Crystal	Symmetry	Case	Method	D(E) averaged from about 0.4 eV below to about 0.4 eV above E_F [states/eV per atom]
Ti2C (dititanium carbide)	I41/amd	potassium-for-titanium substitution, substitution level 1/16	DFT-PBEsol	0.662
GaN3Y4	P63/mmc	-	DFT-PBEsol	0.318